Computed values

- a-La₂O₃, reaction La-O + NH3 → La-NH2 + H-O of one molecule with one La-O bond, at one 2.55 Å bond picked for a low transition state, with the attacked La bonded to 6 O, and the leaving O to 4 La at angles of 89°, 94° and 122° to the bond: r2SCAN+rVV10 (remark: barely checked against measurements; a learned potential made the glass; other bonds change too; probably about 0.2 eV too low, to judge by coupled cluster on molecules; the search is unsure in glasses with a metal; the attacked bond doesn't fully break) TS energy (relative to the isolated molecule and bare glass) -0.07 eV
- amorphous SiBCN with 8% H (modelled as Si28B24N54C8H10), reaction Si-C + CH3OH → Si-OCH3 + H-C of one molecule with one Si-C bond, mean over 3 typical bonds: PBE0-D3(BJ) on r2SCAN+rVV10 geometries (remark: barely checked against measurements; the glass is a bond-switching model; this glass's gap and easiest reactions may be those of defects; probably about 0.2 eV too low, to judge by coupled cluster on molecules; many such bonds gave no path; at some sites the attacked bond doesn't fully break) TS energy (relative to the isolated molecule and bare glass) 3.66 eV
- a-Hf₂Si₂O₅N₂, reaction Si-N + H2 → Si-H + H-N of one molecule with one Si-N bond, at one 1.71 Å bond picked for a low transition state, with the attacked Si bonded to 2 O and 2 N, and the leaving N to 1 Si and 3 Hf at angles of 84°, 123° and 134° to the bond: r2SCAN+rVV10 (remark: barely checked against measurements; a learned potential made the glass; other bonds change too; probably about 0.2 eV too low, to judge by coupled cluster on molecules; the search is unsure in glasses with a metal; the attacked bond doesn't fully break; a higher saddle may lie on the way) TS energy (relative to the isolated molecule and bare glass) 1.34 eV, E_act with respect to the molecule's most favorable state next to the bond 1.27 eV
- a-WO₃, reaction W-O + HF → W-F + H-O of one molecule with one W-O bond, at one 1.93 Å bond picked as typical, with the attacked W bonded to 6 O, and the leaving O to 2 W at an angle of 109° to the bond: r2SCAN on r2SCAN+rVV10 geometries (remark: barely checked against measurements; a learned potential made the glass; its cells are open ones, with large voids; probably about 0.2 eV too low, to judge by coupled cluster on molecules; the search is unsure in glasses with a metal; the attacked bond doesn't fully break) TS energy (relative to the isolated molecule and bare glass) 0.51 eV, E_act with respect to the molecule's most favorable state next to the bond 0.86 eV